Q: What does PBEsol give for Nb3Bi [Pm-3n]?
A: The Poisson's ratio (Hill average) is 0.314, the longitudinal speed of sound in a polycrystal is 5.029 km/s, the transverse speed of sound in a polycrystal is 2.621 km/s and the elastic Debye temperature is 329.1 K.

Q: What does PET-MAD-S 1.6 (machine-learned potential) give for Ca4SbTe2Cl [I4/mmm]?
A: The volume is 31 Å³/atom.